Simulation summary

Crystal & Case & Method & Remark & Result \\
\hline
Si$_3$H$_8$* → SiH$_3$SiH$_2$* + SiH$_3$* on Nb-precovered, Si-terminated NbSi$_2$(10$\bar{1}$2) (16.9 Nb/nm²) & cell cross-section 1.53 nm^2 & rev-vdW-DF2 & this method missed its lab check on clean surfaces' barriers; the surface itself rearranges; the layer rearranges into a lower form than its reference; an adsorbed state may be short-lived; the layer is metastable; only an estimate, as no saddle converged; a reactant or product has no intact minimum & reverse activation barrier from the separately adsorbed products 2.71 eV \\
amorphous In-Ga-O with In:Ga = 2:1 & O atom (bonded to 3 In and 1 Ga at 1.87 to 2.41 Å), defect-free, melt-quenched sample 8 & HSE06 on r²SCAN geometries & such values missed their lab check; a learned potential made the glass & quadrupole coupling C_Q of ¹⁷O 1.97 MHz \\